Computed values

Calculations on a surface Mo atom (bonded to 10 Mo, and to C and Ru of the adsorbate; 0.1 Å above the adsorbate-free surface's top heavy atom) beside intact adsorbed (benzene)(1,3-cyclohexadiene)ruthenium on uncovered (110) face of molybdenum (θ = 0.89 nm⁻²) with PBEsol ΔSCF on r2SCAN+rVV10 geometries (remark: its lab check passed, but had no case like this; partly dissociated, with a bond stretched by over 18%) yield a core-level Mo 3d5/2 binding energy (from the Fermi level, calibrated to one measured line) of 227.87 eV and a core-level Mo 3d5/2 binding-energy shift (relative to the substrate's own line) of -0.03 eV.